DFT results

When zinc-blende CdTe in F-43m (+1% uniaxial strain along [111]) is calculated with HSE, the calculated smallest direct gap is 1.490 eV. When unstrained CdTe (F-43m) is measured, the band gap is 1.44 eV (298 K).